[HSE06] N_O near the Al₂O₃/Al₀.₂₅Ga₀.₇₅N(0001) interface, 2.9 Å into the amorphous Al2O3 from interface 2, the N face, (000-1), of Al0.25Ga0.75N against Al2O3, at a site bonded to 3 Al (remark: one site in one model; its depth differs with its charge; this method missed its lab check): effective correlation energy U (charge 0) = 1.58 eV
[HSE06] a Si dangling bond (backed by two C and one O) near the interface of SiO2 on 3C-SiC(001), 0.8 Å into the 3C-SiC from interface 1 (remark: one site in one model; this method failed its lab check): effective correlation energy U (charge 0) = 0.93 eV
[r2SCAN] Zn on Si's site near the interface of amorphous SiO2 on amorphous InGaZnO4 (model 2), 5.7 Å into the amorphous SiO2 from interface 2, at a site bonded to 4 O (remark: one site in one model; involves a charge at which the stack's own anions bond to each other; not converged with the cell's size; the same calculation in HSE06 missed its lab check): effective correlation energy U (charge -1) = 0.87 eV
[r2SCAN] H_i near the a-ZrO₂/a-Al₂O₃ interface, 5.8 Å into the amorphous ZrO2 from interface 2, bonded to 1 O at charge +1, bonded to 2 Zr at charge -1 (remark: one site in one model; the H stays a proton, with its electrons on the stack's own atoms; its depth differs with its charge; the same calculation in HSE06 missed its lab check): effective correlation energy U (charge 0) = -2.00 eV